Calculated properties

DFT-HSE06 run on substitutional Ga on an Hf site near the amorphous HfO2/amorphous InGaZn4O7 interface, at a depth of 1.2 Å in amorphous HfO2 from interface 2, 6-fold coordinated by O (remark: one site in one model; a metastable level; involves a charge at which the stack's own anions bond to each other; this method missed its lab check; includes rebonding) finished: mass-weighted displacement ΔQ between charge states +1 and 0 = 9.0 amu^½ Å
ωB97M-V//r2SCAN+rVV10 run on O3 on Si-H-terminated α-cristobalite SiO2(101) (4.9 Si-H per nm²), adsorbed without dissociation, 0.61/nm² (remark: not checked against measurements; at best metastable, as a reacted form is lower in r2SCAN+rVV10) finished: electronic adsorption energy ΔE_ads, exothermic negative = -0.22 eV